First-principles data

Crystal, System, Functional, Remark, Result
SiCl4 on clean Rh(111), "non-dissociative adsorption, θ = 1.01 nm⁻²", rev-vdW-DF2, "at best metastable, as a reacted form is lower in r2SCAN+rVV10", shortest adsorbate–surface Cl–Rh distance 2.81 Å
Al(CH3)2Cl2(ads) on RhAl(110) with Al/Rh termination, -, rev-vdW-DF2, -, "shortest Cl-Rh distance (adsorbate Cl, surface Rh) 2.52 Å; longest Al-C bond length in the adsorbate 1.97 Å; Al-Cl bond length of the adsorbed species 2.29 Å"